Crystal & Space group & Case & Functional & Nearest-neighbour distance d_NN of Ta (neighbour: As), charge +2 [Å] & Δr(Ta) from the lattice site, q = +2 [Å] & Nearest-neighbour distance d_NN of Ta (neighbour: As), charge +1 [Å] & Δr(Ta) from the lattice site, q = +1 [Å] & Nearest-neighbour distance d_NN of Ta (neighbour: As), charge 0 [Å] & Δr(Ta) from the lattice site, q = 0 [Å] \\
\hline
ordered In0.25Al0.75As & P-43m & Al-site Ta, ordered alloy & r2SCAN & 2.50 & 0.02 & 2.53 & 0.01 & 2.55 & 0.00 \\